gallium phosphide, Si-Si pair (Si_Ga–Si_Ga), charge +1, spin 1/2, about C2v symmetry, nucleus: P with 1 Si at 2.27 Å and 3 Ga at 2.37 to 2.39 Å, 2.27 Å from the atom with the most spin, mean of 2 alike by HSE (remark: the isotropic part lacks core polarization) => smallest-magnitude principal value of the ³¹P hyperfine tensor 236 MHz, median-magnitude eigenvalue of A(³¹P) 245 MHz, strongest principal phosphorus-31 hyperfine coupling 284 MHz
indium phosphide, Mg-P pair (Mg_In–P_In), charge 0, spin 1/2, about C1 symmetry, nucleus: P with 3 P at 2.23 to 2.27 Å, part of the defect, 2.64 Å from the atom with the most spin by HSE (remark: the isotropic part lacks core polarization) => smallest-magnitude principal value of the ³¹P hyperfine tensor 2100 MHz, median-magnitude eigenvalue of A(³¹P) 2104 MHz, strongest principal phosphorus-31 hyperfine coupling 2215 MHz